Simulation summary

1. beta-SiC, Si-site Ag, charge q = 0, 2S = 3: hybrid DFT (HSE06) (remark: from a small supercell, whose images affect the defect strongly) distance from Ag to C (the 4 nearest C) 2.13 Å, stretching force constant between Ag and C (the 4 nearest C) 6.3 eV/Å²